formula & symmetry & functional & mixing energy relative to Si$_2$C$_3$ and Ge$_2$C$_3$ in the Cm structure [meV atom⁻¹] \\
\hline
C3 Ge1 Si1 & Cm, monoclinic & PBEsol & -1.827 \\